DFT results

Task: estimate the r2SCAN+rVV10 result for one CO molecule in bond-switch-generated a-SiO$_{2}$ of normal density (static, min.-energy site, 1 cell, d(center–nearest atom) = 3 Å in pristine glass, min. contact d(C···O) = 2.97 Å) (remark: the glass is a bond-switching model).
Answer: harmonic vibrational frequency of the guest's highest mode with the glass atoms frozen 2180 cm^-1, 2nd highest harmonic eigenfrequency of the guest with the glass immobilised 140 cm^-1, harmonic vibrational frequency of the guest's 3rd highest mode with the glass atoms frozen 130 cm^-1, 4th highest harmonic normal-mode frequency of the gas species with the glass network fixed 90 cm^-1, 5th highest harmonic normal-mode frequency of the gas species with the glass network fixed 90 cm^-1 and 6th highest harmonic normal-mode frequency of the gas species with the glass network fixed 60 cm^-1